{"compound": "Li2MgGa", "space_group": "R-3m", "method": "r²SCAN", "incompressibility [GPa]": 35}
{"compound": "ReIr", "space_group": "P-6m2", "method": "r²SCAN", "incompressibility [GPa]": 398}
{"compound": "CaCo₃Ti₄O₁₂", "space_group": "R3", "method": "r2SCAN+U", "incompressibility [GPa]": 208}
{"compound": "EuZnIn", "space_group": "Pnma", "method": "r²SCAN", "incompressibility [GPa]": 47}
{"compound": "ordered Mg₀.₂₅Zn₀.₇₅S", "space_group": "I-42m", "method": "r2SCAN+rVV10", "incompressibility [GPa]": 75}
{"compound": "Hf2AsTe2", "space_group": "R-3m", "method": "r2SCAN+rVV10", "incompressibility [GPa]": 43}
{"compound": "HgTe2", "space_group": "P3221", "method": "r2SCAN+rVV10", "incompressibility [GPa]": 21}
{"compound": "diphosphorus trisulfide", "space_group": "P2/c", "method": "r2SCAN+rVV10", "incompressibility [GPa]": 20}
{"compound": "BaSrBiI", "space_group": "R3m", "method": "r2SCAN+rVV10", "incompressibility [GPa]": 23}
{"compound": "ScAl₂V₈(BO₃)₁₁", "space_group": "R32", "method": "r²SCAN", "incompressibility [GPa]": 206}
{"compound": "Mg₄Ti₂Ta₃N₉", "space_group": "C2/m", "method": "r²SCAN", "incompressibility [GPa]": 230}
{"compound": "Mg₁₄Ti₇O₁₂N₉", "space_group": "P-3m1", "method": "r²SCAN", "incompressibility [GPa]": 202}
{"compound": "Y₂NS", "space_group": "R-3m", "method": "r²SCAN", "incompressibility [GPa]": 126}
{"compound": "Sc3Hf4Ir4Pt3Sb7", "space_group": "Imm2", "method": "r²SCAN", "incompressibility [GPa]": 147}
{"compound": "UCoC₂", "space_group": "P4/nmm", "method": "r²SCAN", "incompressibility [GPa]": 231}
{"compound": "Sr₄LaBiTe₄", "space_group": "I4/m", "method": "r²SCAN", "incompressibility [GPa]": 37}